HSE06+BSE predicts that BeMg<sub>3</sub>S<sub>4</sub> (P-43m, No. 215) has a refractive index at 589 nm with excitons of 2.272.
HSE06+BSE predicts that cubic potassium tantalum oxide (+1.5% shear, axes [110] and [001]) has a refractive index at 589 nm with excitons of 2.375. When unstrained KTaO3 (cubic, Pm-3m) is measured, the refractive index is 2.24 (single crystal, at 623 nm).
G0W0+BSE predicts that magnesium antimonate (MgSb<sub>2</sub>O<sub>6</sub>) (P-31m, No. 162) has a refractive index at 589 nm with excitons of 1.892. Measurements on MgSb2O6 (bystromite, P42/mnm) find a refractive index of 1.885 (at 589 nm).
HSE06+BSE predicts that CdClI (P21/m) has a refractive index at 589 nm with excitons of 2.235.
HSE06+BSE gives akimotoite (MgSiO3) (R-3) (-3% uniaxial strain along [1-100]) a refractive index at 589 nm with excitons of 1.785. In experiments on unstrained MgSiO3 (enstatite), the refractive index is 1.66 (at 589 nm, single listed value).
HSE06+BSE predicts that Na<sub>4</sub>Li<sub>4</sub>HfSnO<sub>8</sub> (P-1, No. 2) has a refractive index at 589 nm with excitons of 1.912.
HSE06+BSE gives cubic perovskite lanthanum gallium oxide a refractive index at 589 nm with excitons of 2.189.
HSE06+BSE gives wurtzite MgTe (P63mc) a refractive index at 589 nm with excitons of 2.742.
HSE06+BSE gives cubic zirconium oxide a refractive index at 589 nm with excitons of 2.366. When ZrO2 (Fm-3m) is measured, the refractive index is 2.16 (cubic, single crystal, at 589 nm, synthetic cubic zirconia gem).
G0W0+BSE predicts that MgBeZn4S6 (Cm) (+2% uniaxial strain along [100], other dimensions held) has a refractive index at 589 nm with excitons of 2.412.
HSE06+BSE gives YLuAl2O6 (P-3m1) (uniaxial strain ∥ [1-100]: +2%, transverse dimensions constant) a refractive index at 589 nm with excitons of 1.982.
HSE06+BSE predicts that xenon (Xe) (P6<sub>3</sub>/mmc, No. 194) (pressure: 4 GPa) has a refractive index at 589 nm with excitons of 1.883. Experiment gives Xe (solid, Fm-3m) at ambient pressure a refractive index of 1.443 (at 546.1 nm, solid at the triple point).